Simulation summary

Mo₂Sn₂S₇Se (Pm, monoclinic) by r2SCAN+rVV10 (remark: doubtful: it includes the strain energy of another functional's geometry) -> E_form -0.44 eV/atom
GaInCu₂Se₄ (I4̄, tetragonal), (110) plane strained biaxially by -0.75% by DFT-PBE -> lattice constant c 11.48 Å, density 5.453 g/cc, mean nearest-neighbour (NN) spacing 2.462 Å, minimum distance from Se to its nearest neighbors 2.428 Å, longest center-to-vertex distance in the Se coordination polyhedron 2.637 Å, εzz (z normal to the (110) plane) 0.591 %
Sn₂TiS₅Se (P3m1, trigonal), ε_[0001] = +1.5%, uniaxial by GLLB-SC -> theoretical electronic band gap 0.51 eV
L10 NiCu (P4/mmm) by DFT (LDA) -> ρλ product along [001] 9.100 10⁻¹⁶ Ω m²